1. C₁₁H₁₁CuNO₇ (P-1): r²SCAN+rVV10 bulk modulus 22 GPa
2. AuPd₅ (C2/m): r2SCAN bulk modulus 178 GPa
3. AuBiC₂Y₄ (P-6m2): r2SCAN bulk modulus 86 GPa
4. C₂InSc₄Si (P-6m2): r2SCAN bulk modulus 99 GPa